{"compound": "Ti5Si3", "space_group": "P63/mcm", "system": "(10-10) surface, outer planes as cut: Ti2/Ti2/Ti2Si2/Ti2 at depths of 0.0/0.5/2.2/3.8 Å", "method": "rev-vdW-DF2", "remark": "not checked against measurements", "γ_surf (at mid-range chemical potentials) [J/m²]": 3.2, "γ_surf (Si-poor limit) [J/m²]": 2.8, "γ_surf (Si-rich limit) [J/m²]": 3.7}